| compound | symmetry | case | method | remark | result |
|---|---|---|---|---|---|
| orthorhombic manganese selenate (MnSeO4) | Cmcm | FM ordering | HSE06 | - | magnetization M 0.83 μB/atom |
| tetragonal La5Co4HgGa15 | I4mm | - | PBE | - | ΔE_f -0.49 eV atom⁻¹ |
| calcite-type sodium nitrate | - | - | mBJ | - | calculated lowest direct bandgap 5.530 eV |
| orthorhombic WMo3S8 | Imm2 | - | r2SCAN+rVV10 | - | orientationally averaged effective hole mass (harmonic average) 0.673 m_0 |
| monoclinic Nb2WTiO8 | Pm | - | LDA+U | - | density of states within about 0.4 eV of the Fermi energy 0.464 states/eV per atom |
| monoclinic CdIn2Se2Te2 | C2 | uniaxial strain ε = -3% along [100] | PBE | - | mean atomic volume 33.1 Å³/atom |
| hexagonal AlGa3B4N4P4 | P-6m2 | using the AlGa3B4N4As4 cell parameters | PBE+D3(BJ) | doubtful: the gap is so narrow that the bands may be inverted | electron band mass 0.12 m_0 |
| orthorhombic Er6Co2Ga | Immm | - | PBE | 4f levels left out | calculated band gap on the k-point mesh, which may exceed the true gap (0 if below 0.1 eV) 0.00 eV |